gaseous MoOS⁻, quartet, anion of: oxosulfidomolybdenum by ωB97X-D3(BJ) → Mo-O distance 1.709 Å, Mo-S distance 2.196 Å, O-Mo-S angle 133 degrees
gas-phase protolysis MoH2Cp2 + HCOOH → MoH2(HCOO)Cp + CpH by ωB97X-D3(BJ) (remark: a ground state's spin is unsure) → Mo-O distance (new bond in the first product) 2.17 Å, Mo-O Mayer bond order (new bond in the first product) 0.93, Hirshfeld charge on the Mo in the first product 0.48 e
gaseous Mo(OEt)⁻, quintet, anion of: ethoxomolybdenum by ωB97X-D3(BJ) → Mo-O distance 1.975 Å
the second transition state in the aqueous cleavage of the Mo-O bond of MoO2(OH)-OMoO2OH (a cluster model of MoO3) by H3PO4, 3 further explicit waters, etchant at 1 mol/L, a path on which the metal first binds the new group; at this point: Mo-O breaks by B3LYP-D4/C-PCM → Mo-O distance (bond to the leaving group) 2.964 Å, magnitude of the imaginary frequency 86 cm-1